| formula | symmetry | system | method | remark | result |
|---|---|---|---|---|---|
| CrRaS2 | P4/nmm | FM spin arrangement | LDA | - | near-Fermi-level density of states (DOS, window half-width ≈ 0.4 eV) 0.279 states/eV per atom; near-E_F spin polarization 60.44 %; max. atomic spin moment m_s 3.472 μ_B |
| germanium dihydride | Pnma | - | PBEsol | - | near-Fermi-level density of states (DOS, window half-width ≈ 0.4 eV) 0.063 states/eV per atom |
| Al8Fe4Zr | I4/mmm | under an applied pressure of 5 GPa | PBEsol | - | near-Fermi-level density of states (DOS, window half-width ≈ 0.4 eV) 0.540 states/eV per atom; near-E_F spin polarization -13.72 %; Hill shear modulus 107.9 GPa; E_Hill 266.1 GPa; elastic stiffness c11 347.2 GPa; elastic stiffness c12 78.36 GPa |
| In7Pb5 | Pmm2 | biaxial ε_∥ = +0.75%, (001) plane | PBEsol | - | near-Fermi-level density of states (DOS, window half-width ≈ 0.4 eV) 0.470 states/eV per atom; avg. in-plane stress (+ = tension) 0.369 GPa |
| RuTa15 | Pm-3m | - | r2SCAN | - | near-Fermi-level density of states (DOS, window half-width ≈ 0.4 eV) 1.128 states/eV per atom |
| C8H8O2Te2 | P-1 | under an applied pressure of 1.5 GPa | HLE17 | - | near-Fermi-level density of states (DOS, window half-width ≈ 0.4 eV) 0.095 states/eV per atom |
| Se10Ti4Zr | P-3m1 | under an applied pressure of 4 GPa | GFN1-xTB (tight binding) | doubtful: it relaxed to a cell whose proportions differ from the given one's by over 8% | near-Fermi-level density of states (DOS, window half-width ≈ 0.4 eV) 1.664 states/eV per atom |
| Y5Zn3 | P63/mcm | - | PBEsol+SOC | - | near-Fermi-level density of states (DOS, window half-width ≈ 0.4 eV) 1.437 states/eV per atom |
| CaNi2Sb2O4Se2 | I4/mmm | -2.4% uniaxial strain along [110] | rev-vdW-DF2 | - | near-Fermi-level density of states (DOS, window half-width ≈ 0.4 eV) 0.525 states/eV per atom; elastic strain energy 5.004 meV atom⁻¹; σ_uniaxial (tensile > 0) -3.833 GPa |
| MgNi2 | Pnma | - | HSE06 | - | near-Fermi-level density of states (DOS, window half-width ≈ 0.4 eV) 0.482 states/eV per atom |
| vanadium(IV) sulfide | Fd-3m | - | MS-PBEl | - | near-Fermi-level density of states (DOS, window half-width ≈ 0.4 eV) 0.704 states/eV per atom; near-E_F spin polarization 91.51 %; max. atomic spin moment m_s 1.210 μ_B |
| BaCdGa2Mg | F222 | - | r2SCAN | - | near-Fermi-level density of states (DOS, window half-width ≈ 0.4 eV) 0.433 states/eV per atom |
| Mo8Nb2Ta | C2/m | +2% biaxial (001) strain at constant perpendicular cell length | HSE06 | - | near-Fermi-level density of states (DOS, window half-width ≈ 0.4 eV) 0.415 states/eV per atom; elastic strain energy 21.86 meV atom⁻¹; avg. in-plane stress (+ = tension) 10.51 GPa |
| Ni12Si7Zr2 | P-3 | biaxial ε_∥ = -3.6%, (11-20) plane | AM05 | - | near-Fermi-level density of states (DOS, window half-width ≈ 0.4 eV) 0.497 states/eV per atom |
| La4Pd3Rh | Cm | Cm ordered phase | r2SCAN | - | near-Fermi-level density of states (DOS, window half-width ≈ 0.4 eV) 0.662 states/eV per atom |
| PuNi2Si2 | I4/mmm | - | r2SCAN+SOC | - | near-Fermi-level density of states (DOS, window half-width ≈ 0.4 eV) 1.044 states/eV per atom; max. atomic spin moment m_s 4.747 μ_B; maximum absolute site-resolved orbital moment m_orb 1.588 μ_B |
| Pt6Ta7 | R-3m | - | PBEsol | - | near-Fermi-level density of states (DOS, window half-width ≈ 0.4 eV) 0.705 states/eV per atom |
| V2CrIr9 | P4/mmm | - | vdW-DF-cx | - | near-Fermi-level density of states (DOS, window half-width ≈ 0.4 eV) 0.748 states/eV per atom; near-E_F spin polarization 24.91 %; max. atomic spin moment m_s 1.733 μ_B |
| Cu2GeSTe3Zn | Cm | - | PBEsol | - | near-Fermi-level density of states (DOS, window half-width ≈ 0.4 eV) 0.146 states/eV per atom |
| NbS4Se4W3 | P-6m2 | -3% biaxial (0001) strain at constant perpendicular cell length | HSE06+D3(BJ) | - | near-Fermi-level density of states (DOS, window half-width ≈ 0.4 eV) 0.198 states/eV per atom |
| simple cubic elemental silicon | - | initial space group: Pm-3m | r2SCAN+rVV10 | - | near-Fermi-level density of states (DOS, window half-width ≈ 0.4 eV) 0.406 states/eV per atom |
| C6Mo3Ti2W | P-3m1 | - | MS1 | - | near-Fermi-level density of states (DOS, window half-width ≈ 0.4 eV) 0.442 states/eV per atom |
| dimanganese boride | Fddd | - | PBEsol | - | near-Fermi-level density of states (DOS, window half-width ≈ 0.4 eV) 0.982 states/eV per atom |
| Al4CoNb4Pt3 | Pm | - | r2SCAN-L | - | near-Fermi-level density of states (DOS, window half-width ≈ 0.4 eV) 0.619 states/eV per atom |